Simulation summary

melt-quenched amorphous 75SnO2-25HfO2 (mol%) was studied in r²SCAN with HSE06's shift (remark: a learned potential made the glass), where its calculated Tauc gap energy ET equals 2.95 eV and its n (λ = 633 nm) equals 2.060.

Within r²SCAN with HSE06's shift, melt-quenched amorphous 63.8SiO2-22.7B2O3-13.5MgO (mol%) (remark: a learned potential made the glass) is found to have a calculated Tauc gap energy ET of 7.45 eV and a n (λ = 633 nm) of 1.463.

Within r²SCAN with HSE06's shift, melt-quenched amorphous Sb37P15Se26S22 (remark: a learned potential made the glass; this method failed a lab check: Tauc gap, between like materials) is found to have a calculated Tauc gap energy ET of 1.18 eV.

Within r²SCAN with HSE06's shift, amorphous Hf53Ge28Zn19 oxide (remark: a learned potential made the glass) is found to have a calculated Tauc gap energy ET of 4.99 eV and a n (λ = 633 nm) of 1.971.